Compound	Symmetry	Case	Method	Remark	Result
(010)-oriented ordered In0.75Ga0.25P surface	Cm, monoclinic	6.1 Å film	r²SCAN	-	conduction band minimum below the vacuum level 4.2 eV
LaCu2Si2	I4/mmm	(100) surface, 8.2 Å film	r²SCAN	doubtful: it includes the strain energy of another functional's geometry	γ_surf 1.5 J/m²
Ga2SeS	P-6m2	Sb substituting for Se, 1 in 8	PBE+D3(BJ)	-	lattice constant a 3.702 angstrom; cell parameter along the c axis 15.69 angstrom; ⟨dNN⟩ (dopant site, 3-fold coordination) 2.644 angstrom; lattice volume change on a per-atom basis 0.648 %
La2NiS4	I4/mmm, tetragonal	-	HSE03	-	theoretical band gap Eg 0.0 eV
(100)-oriented tetragonal YOCl surface	P4/nmm, tetragonal	9.8 Å film	PBEsol	-	γ_surf 0.9 J/m²
Mg2GeSiO6	Cc, monoclinic	-	HSE06@PBE	-	theoretical band gap Eg 5.5 eV
(010)-oriented Zn4SSeTe2 surface	Cm, monoclinic	10.4 Å film	PBE	-	ionization potential (IP) 5.5 eV
Ba4Ti2PtO10	Cmce, orthorhombic	Vac_Ti[0] defect, 34-atom cell, from the pure elements	SevenNet-l3i5+D3(BJ) (machine-learned potential)	-	energy of formation 12.6 eV